Computed values

formula & space group & system & theory & remark & result & measured \\
\hline
Au$_{3}$Pt & C2/m, no. 12 & (001) plane strained biaxially by +1.2% & r2SCAN & - & min. optical phonon freq. at Γ (imag. as negative) 53.87 1/cm & - \\
ZnNaK$_{2}$F$_{6}$ & I4/m, no. 87 & - & r2SCAN & doubtful & min. optical phonon freq. at Γ (imag. as negative) 21.57 1/cm & - \\
Al$_{3}$Ni$_{5}$ & Cmmm, no. 65 & (100) plane strained biaxially by +2% & PBEsol & - & min. optical phonon freq. at Γ (imag. as negative) 112.6 1/cm & - \\
SiBiSe3 & P-31m & - & HSE06+D3 & - & min. optical phonon freq. at Γ (imag. as negative) 30.80 1/cm & - \\
NiB & P6$_{3}$/mmc, no. 194 & - & HISS & - & min. optical phonon freq. at Γ (imag. as negative) 185.1 1/cm & - \\
PtMoNbTi & F$\bar{4}$3m, no. 216 & with the lattice vectors of TiNbMoCo & SevenNet-l3i5 (machine-learned potential) & - & min. optical phonon freq. at Γ (imag. as negative) 116.0 1/cm & - \\
Al$_{3}$Ru$_{2}$Mg & P4/mmm, no. 123 & - & HSE06 & - & min. optical phonon freq. at Γ (imag. as negative) 116.7 1/cm & - \\
SrInSiH & P3m1 & - & MACE-MPA-0 (machine-learned potential) & - & min. optical phonon freq. at Γ (imag. as negative) 107.5 1/cm & - \\
AlAgS$_{2}$ & P$\bar{4}$m2, no. 115 & 1.5 GPa & PBEsol & - & min. optical phonon freq. at Γ (imag. as negative) 62.55 1/cm; ε$_{∞}$ (isotropic average) 6.165; directionally averaged long-wavelength refractive index 2.483; signed birefringence (n$_{ε}$ − n$_{ω}$) 0.141 & AlAgS2 (chalcopyrite, I-42d) at ambient pressure: refractive index 2.3 \\
antiperovskite Sc3InN & Pm-3m & -3.6% uniaxial strain along [110] & PET-OMat-S (machine-learned potential) & - & min. optical phonon freq. at Γ (imag. as negative) 141.8 1/cm & - \\
KZn2BO3Cl2 & R32 & - & r2SCAN & - & min. optical phonon freq. at Γ (imag. as negative) 42.84 1/cm; ε$_{∞}$ (isotropic average) 2.397; directionally averaged long-wavelength refractive index 1.548; signed birefringence (n$_{ε}$ − n$_{ω}$) -0.003 & - \\
Mg6SiO8 & Fm-3m & - & r2SCAN & - & min. optical phonon freq. at Γ (imag. as negative) 221.0 1/cm; directionally averaged lattice thermal conductivity κ$_{L}$ at 300 K 17.21 W m⁻¹ K⁻¹; mean phonon thermal conductivity κ$_{ph}$ at 300 K, excluding phonon-isotope scattering 17.80 W m⁻¹ K⁻¹ & - \\
Sb2Se2Te & R3m & -3% uniaxial strain along [0001], other dimensions held & LDA & - & min. optical phonon freq. at Γ (imag. as negative) 58.26 1/cm & - \\
Ca6SnS8 & Fm-3m & - & HSE06 & - & min. optical phonon freq. at Γ (imag. as negative) 100.8 1/cm & - \\
GaSrP & P4/nmm, no. 129 & with the lattice vectors of SrSnP & MACE-MPA-0 (machine-learned potential) & - & min. optical phonon freq. at Γ (imag. as negative) -41.35 1/cm & - \\
NaRb$_{2}$P & P6$_{3}$/mmc, no. 194 & (0001) plane strained biaxially by +1.5% & PBEsol & - & min. optical phonon freq. at Γ (imag. as negative) 53.08 1/cm & - \\